Within PET-MAD-S 1.6 (machine-learned potential), Ti3W2Si3 (P6_3/mcm, No. 193) is found to have an E_f of -0.63 eV atom⁻¹.

CoNi2PdGe2Si2 (Pm, No. 6) was studied in SevenNet-0 (machine-learned potential), where its E_f equals -0.41 eV atom⁻¹.